DFT results

Compound	System	Functional	Remark	Result
the gas-phase reaction Cu(hfac)(PF3) → Cu(hfac) + PF3	hfac: hexafluoroacetylacetonato	a collision-limit estimate on PBE0-D3(BJ)	not checked against measurements	log10 of the upper-bound first-order rate constant (s⁻¹) in the high-pressure limit at 200 °C 2.3; log10 of the upper-bound first-order rate constant (s⁻¹) in the high-pressure limit at 300 °C 5.1; log10 of the upper-bound first-order rate constant (s⁻¹) in the high-pressure limit at 400 °C 7.1
the gas-phase reaction RhCp(C2Me2)(CO) → RhCp(CO) + butyne	C2Me2: 2-butyne, butyne: 2-butyne	a collision-limit estimate on ωB97M-V//PBE0-D3(BJ)	not checked against measurements; a ground state's spin is unsure	log10 of the upper-bound first-order rate constant (s⁻¹) in the high-pressure limit at 200 °C -0.3; log10 of the upper-bound first-order rate constant (s⁻¹) in the high-pressure limit at 300 °C 3.0; log10 of the upper-bound first-order rate constant (s⁻¹) in the high-pressure limit at 400 °C 5.3
gas-phase reaction SeH2 → SeH + H	-	a collision-limit estimate on PBE0-D3(BJ)	not checked against measurements	log10 of the upper-bound first-order rate constant (s⁻¹) in the high-pressure limit at 200 °C -19.4; log10 of the upper-bound first-order rate constant (s⁻¹) in the high-pressure limit at 300 °C -13.2; log10 of the upper-bound first-order rate constant (s⁻¹) in the high-pressure limit at 400 °C -8.9
gas-phase reaction SbH2Et → SbH2 + Et	-	a collision-limit estimate on ωB97M(2)//PBE0-D3(BJ)	not checked against measurements	log10 of the upper-bound first-order rate constant (s⁻¹) in the high-pressure limit at 200 °C -6.5; log10 of the upper-bound first-order rate constant (s⁻¹) in the high-pressure limit at 300 °C -2.1; log10 of the upper-bound first-order rate constant (s⁻¹) in the high-pressure limit at 400 °C 1.0
the gas-phase reaction InCl2(OMe) → InCl2 + OMe	-	a collision-limit estimate on ωB97M(2)//PBE0-D3(BJ)	not checked against measurements	log10 of the upper-bound first-order rate constant (s⁻¹) in the high-pressure limit at 200 °C -13.4; log10 of the upper-bound first-order rate constant (s⁻¹) in the high-pressure limit at 300 °C -7.8; log10 of the upper-bound first-order rate constant (s⁻¹) in the high-pressure limit at 400 °C -3.9
gas-phase reaction Rh(thd)(cod) → Rh(thd) + cod	cod: 1,5-cyclooctadiene, thd: 2,2,6,6-tetramethyl-3,5-heptanedionato	a collision-limit estimate on ωB97M-V//PBE0-D3(BJ)	not checked against measurements; the functionals disagree widely; spin-contaminated; a ground state's spin is unsure	log10 of the upper-bound first-order rate constant (s⁻¹) in the high-pressure limit at 200 °C -17.9; log10 of the upper-bound first-order rate constant (s⁻¹) in the high-pressure limit at 300 °C -11.1; log10 of the upper-bound first-order rate constant (s⁻¹) in the high-pressure limit at 400 °C -6.3
gas-phase reaction ScCl2(OMe) → ScCl2 + OMe	-	a collision-limit estimate on PBE0-D3(BJ)	not checked against measurements	log10 of the upper-bound first-order rate constant (s⁻¹) in the high-pressure limit at 200 °C -34.1; log10 of the upper-bound first-order rate constant (s⁻¹) in the high-pressure limit at 300 °C -25.1; log10 of the upper-bound first-order rate constant (s⁻¹) in the high-pressure limit at 400 °C -18.7
gas-phase reaction [SnI2]2 → 2 SnI2	-	a collision-limit estimate on r2SCAN-D4//PBE0-D3(BJ)	not checked against measurements	log10 of the upper-bound first-order rate constant (s⁻¹) in the high-pressure limit at 200 °C 7.7; log10 of the upper-bound first-order rate constant (s⁻¹) in the high-pressure limit at 300 °C 9.7; log10 of the upper-bound first-order rate constant (s⁻¹) in the high-pressure limit at 400 °C 11.2
gas-phase reaction La(EtCp)3 → La(EtCp)2 + EtCp	-	a collision-limit estimate on r2SCAN-D4//PBE0-D3(BJ)	not checked against measurements	log10 of the upper-bound first-order rate constant (s⁻¹) in the high-pressure limit at 200 °C -22.4; log10 of the upper-bound first-order rate constant (s⁻¹) in the high-pressure limit at 300 °C -14.8; log10 of the upper-bound first-order rate constant (s⁻¹) in the high-pressure limit at 400 °C -9.4
gas-phase reaction AgCl(NCMe) → AgCl + MeCN	NCMe: acetonitrile	a collision-limit estimate on CCSD(T)//PBE0-D3(BJ)	not checked against measurements	log10 of the upper-bound first-order rate constant (s⁻¹) in the high-pressure limit at 200 °C 4.3; log10 of the upper-bound first-order rate constant (s⁻¹) in the high-pressure limit at 300 °C 6.6; log10 of the upper-bound first-order rate constant (s⁻¹) in the high-pressure limit at 400 °C 8.2
gas-phase reaction SiCl3(NEtMe) → SiCl3 + NEtMe	-	a collision-limit estimate on PBE0-D3(BJ)	not checked against measurements	log10 of the upper-bound first-order rate constant (s⁻¹) in the high-pressure limit at 200 °C -22.5; log10 of the upper-bound first-order rate constant (s⁻¹) in the high-pressure limit at 300 °C -15.1; log10 of the upper-bound first-order rate constant (s⁻¹) in the high-pressure limit at 400 °C -9.9
gas-phase reaction Mo(CO)5(CNMe) → Mo(CO)4(CNMe) + CO	CNMe: methyl isocyanide	a collision-limit estimate on ωB97M-V//PBE0-D3(BJ)	not checked against measurements	log10 of the upper-bound first-order rate constant (s⁻¹) in the high-pressure limit at 200 °C 2.3; log10 of the upper-bound first-order rate constant (s⁻¹) in the high-pressure limit at 300 °C 5.2; log10 of the upper-bound first-order rate constant (s⁻¹) in the high-pressure limit at 400 °C 7.3
the gas-phase reaction SiH(NMe2)3 → SiH(NMe2)2 + NMe2	-	a collision-limit estimate on PBE0-D3(BJ)	not checked against measurements	log10 of the upper-bound first-order rate constant (s⁻¹) in the high-pressure limit at 200 °C -21.3; log10 of the upper-bound first-order rate constant (s⁻¹) in the high-pressure limit at 300 °C -14.0; log10 of the upper-bound first-order rate constant (s⁻¹) in the high-pressure limit at 400 °C -8.9
gas-phase reaction Mo(CO)5(NCMe) → Mo(CO)4(NCMe) + CO	NCMe: acetonitrile	a collision-limit estimate on PBE0-D3(BJ)	not checked against measurements	log10 of the upper-bound first-order rate constant (s⁻¹) in the high-pressure limit at 200 °C 1.2; log10 of the upper-bound first-order rate constant (s⁻¹) in the high-pressure limit at 300 °C 4.3; log10 of the upper-bound first-order rate constant (s⁻¹) in the high-pressure limit at 400 °C 6.5
gas-phase reaction Ba(EtCp)2 → Ba(EtCp) + EtCp	-	a collision-limit estimate on PBE0-D3(BJ)	not checked against measurements	log10 of the upper-bound first-order rate constant (s⁻¹) in the high-pressure limit at 200 °C -19.0; log10 of the upper-bound first-order rate constant (s⁻¹) in the high-pressure limit at 300 °C -12.1; log10 of the upper-bound first-order rate constant (s⁻¹) in the high-pressure limit at 400 °C -7.2
gas-phase reaction Zn(CH2SiMe3)Cl → ZnCl + CH2SiMe3	-	a collision-limit estimate on ωB97M(2)//PBE0-D3(BJ)	not checked against measurements	log10 of the upper-bound first-order rate constant (s⁻¹) in the high-pressure limit at 200 °C -16.5; log10 of the upper-bound first-order rate constant (s⁻¹) in the high-pressure limit at 300 °C -10.2; log10 of the upper-bound first-order rate constant (s⁻¹) in the high-pressure limit at 400 °C -5.9
gas-phase reaction [Cu(iPr-fmd)]2 → 2 Cu(iPr-fmd)	iPr-fmd: N,N'-diisopropylformamidinato	a collision-limit estimate on ωB97M(2)//PBE0-D3(BJ)	not checked against measurements; the functionals disagree widely	log10 of the upper-bound first-order rate constant (s⁻¹) in the high-pressure limit at 200 °C -33.3; log10 of the upper-bound first-order rate constant (s⁻¹) in the high-pressure limit at 300 °C -23.8; log10 of the upper-bound first-order rate constant (s⁻¹) in the high-pressure limit at 400 °C -17.2
gas-phase reaction MgCp2 → MgCp + Cp	-	a collision-limit estimate on ωB97M-V//PBE0-D3(BJ)	not checked against measurements	log10 of the upper-bound first-order rate constant (s⁻¹) in the high-pressure limit at 200 °C -18.6; log10 of the upper-bound first-order rate constant (s⁻¹) in the high-pressure limit at 300 °C -11.9; log10 of the upper-bound first-order rate constant (s⁻¹) in the high-pressure limit at 400 °C -7.2
gas-phase reaction Ti(NMe2)3(SMe) → Ti(NMe2)3 + SMe	-	a collision-limit estimate on ωB97M-V//PBE0-D3(BJ)	not checked against measurements; unsure, as CCSD(T) disagrees	log10 of the upper-bound first-order rate constant (s⁻¹) in the high-pressure limit at 200 °C -16.1; log10 of the upper-bound first-order rate constant (s⁻¹) in the high-pressure limit at 300 °C -10.0; log10 of the upper-bound first-order rate constant (s⁻¹) in the high-pressure limit at 400 °C -5.8
gas-phase reaction MoCl5(PH3) → MoCl5 + PH3	-	a collision-limit estimate on ωB97M-V//PBE0-D3(BJ)	not checked against measurements	log10 of the upper-bound first-order rate constant (s⁻¹) in the high-pressure limit at 200 °C 10.2; log10 of the upper-bound first-order rate constant (s⁻¹) in the high-pressure limit at 300 °C 11.3; log10 of the upper-bound first-order rate constant (s⁻¹) in the high-pressure limit at 400 °C 12.1
the gas-phase reaction ZrCpI3 → ZrCpI2 + I	-	a collision-limit estimate on ωB97M-V//PBE0-D3(BJ)	not checked against measurements	log10 of the upper-bound first-order rate constant (s⁻¹) in the high-pressure limit at 200 °C -15.8; log10 of the upper-bound first-order rate constant (s⁻¹) in the high-pressure limit at 300 °C -10.1; log10 of the upper-bound first-order rate constant (s⁻¹) in the high-pressure limit at 400 °C -6.1
gas-phase reaction Co(SiCl3)(CO)4 → Co(CO)4 + SiCl3	-	a collision-limit estimate on PBE0-D3(BJ)	not checked against measurements	log10 of the upper-bound first-order rate constant (s⁻¹) in the high-pressure limit at 200 °C -5.5; log10 of the upper-bound first-order rate constant (s⁻¹) in the high-pressure limit at 300 °C -0.9; log10 of the upper-bound first-order rate constant (s⁻¹) in the high-pressure limit at 400 °C 2.3
gas-phase reaction [TiF4]2 → 2 TiF4	-	a collision-limit estimate on ωB97M(2)//PBE0-D3(BJ)	not checked against measurements; at the collision or kT/h limit	log10 of the upper-bound first-order rate constant (s⁻¹) in the high-pressure limit at 200 °C 13.0; log10 of the upper-bound first-order rate constant (s⁻¹) in the high-pressure limit at 300 °C 13.1
the gas-phase reaction BiMe2I → BiMe2 + I	-	a collision-limit estimate on ωB97M-V//PBE0-D3(BJ)	not checked against measurements	log10 of the upper-bound first-order rate constant (s⁻¹) in the high-pressure limit at 200 °C -6.9; log10 of the upper-bound first-order rate constant (s⁻¹) in the high-pressure limit at 300 °C -2.9; log10 of the upper-bound first-order rate constant (s⁻¹) in the high-pressure limit at 400 °C -0.1